Calculated properties

Task: estimate the r²SCAN+rVV10 result for C5H7N5O6 [P-1].
Answer: theoretical band gap 3.4 eV

Q: What does HSE06 give for SnCrLaSrO6 [Pc]?
A: The theoretical band gap is 3.8 eV.

Q: What does HSE06 give for GaSb?
A: The theoretical band gap is 0.9 eV.
Measurements on it find a band gap of 0.75 eV (zincblende, 300 K).

Task: estimate the r²SCAN+rVV10 result for Ca2CuZn2Sb3 [P63/mmc].
Answer: theoretical band gap 0.0 eV

Q: What does r²SCAN give for kappa-phase Mo4Hf9S?
A: The theoretical band gap is 0.0 eV.

Q: What does HSE06 give for Sc2Se3 [R-3]?
A: The theoretical band gap is 1.8 eV.
When Sc2Se3 (Fddd) is measured, the band gap is 2.13 eV.

Q: What does r²SCAN+rVV10 give for C6H7NO3 [P21/m]?
A: The theoretical band gap is 3.4 eV.

Task: estimate the r²SCAN result for NiCoMo2 [Pmm2].
Answer: theoretical band gap 0.0 eV

Q: What does HSE06 give for HfMnO3 [R-3]?
A: The theoretical band gap is 4.8 eV.

Q: What does GW (G0W0@HSE06) give for wurtzite InSb?
A: The theoretical band gap is 0.4 eV.
Experimentally, InSb (sphalerite, F-43m) has a band gap of 0.17 eV (300 K, direct).

Q: What does HSE06 give for PaNaOSe2 [Cmcm]?
A: The theoretical band gap is 1.7 eV.

Task: estimate the HSE06 result for MoBa3N3 [P63/m].
Answer: theoretical band gap 0.0 eV

Q: What does HSE06 give for Ce5N4F [C2/m]?
A: The theoretical band gap is 0.0 eV.

Q: What does HSE06 give for TaYEu2O6 [P21/c]?
A: The theoretical band gap is 2.1 eV.

Task: estimate the HSE06 result for IrRb4F10 [I4/m].
Answer: theoretical band gap 0.0 eV

Q: What does HSE06 give for Bi2NdNa3S6 [C2/m] (remark: 4f levels left out)?
A: The theoretical band gap is 2.9 eV.